a single adatom of V on a one-layer-thick MoS2 sheet was studied in r²SCAN+rVV10, where its shortest adatom–S bond length at the saddle point of the hop with the lowest activation energy equals 2.30 Å, its perpendicular height at the transition state for the most favourable hop, referenced to the clean surface's highest atom equals 1.57 Å, its Bader charge at the saddle point of the lowest-barrier hop equals 0.85 e and its unsigned Hirshfeld spin moment of the adatom in the transition state for the easiest hop equals 3.55 μB.
one Ru adatom on 0.25 ML S/Cu(111) was studied in r²SCAN+rVV10 (remark: functionals disagree on its spin; the added element's arrangement is assumed), where its shortest adatom–S bond length at the saddle point of the hop with the lowest activation energy equals 2.34 Å, its perpendicular height at the transition state for the most favourable hop, referenced to the clean surface's highest atom equals 0.34 Å, its Bader charge at the saddle point of the lowest-barrier hop equals 0.52 e and its unsigned Hirshfeld spin moment of the adatom in the transition state for the easiest hop equals 2.21 μB.
Within r²SCAN+rVV10, an isolated Ru adatom on a 1T-SnS2 monolayer (remark: functionals disagree on its spin) is found to have a nearest S neighbor distance at the minimum-energy binding site of 2.29 Å, a vertical distance above the outermost atom of the clean surface, at the minimum-energy site of 0.32 Å, an atoms-in-molecules (AIM) charge at the lowest-energy site of 0.36 e and an adatom local spin magnetic moment, magnitude, by Hirshfeld analysis at the energetically most favourable site of 1.16 μB.
an isolated Si adatom on a 1T-HfS2 monolayer was studied in r²SCAN+rVV10 (remark: may depend on the cell and k-mesh), where its shortest adatom–S bond length at the saddle point of the hop with the lowest activation energy equals 2.25 Å, its perpendicular height at the transition state for the most favourable hop, referenced to the clean surface's highest atom equals 1.34 Å, its Bader charge at the saddle point of the lowest-barrier hop equals 1.20 e and its unsigned Hirshfeld spin moment of the adatom in the transition state for the easiest hop equals 0.18 μB.